crystal & system & functional & remark & isotropic ¹³C hyperfine coupling constant [MHz] & dipolar part of the ¹³C hyperfine interaction, (A∥ − A_iso)/2 [MHz] & spin density integrated over the atom's Voronoi cell [electrons] & s-projected spin magnetization within the atom's PAW sphere [electrons] & p-orbital spin population in the atom's PAW sphere [electrons] \\
\hline
4H-SiC & chlorine–phosphorus complex (Cl_{C}–P_{C}), 4H polytype, charge -1, spin 1/2, on the hexagonal site of C and the quasi-cubic site of C, about C1 symmetry, nucleus: C with 4 Si at 1.83 to 1.89 Å, 1.83 Å from the atom with the most spin & DFT-HSE06 & probably depends on the cell's size & 29.6 & 1.90 & 0.030 & 0.004 & 0.005 \\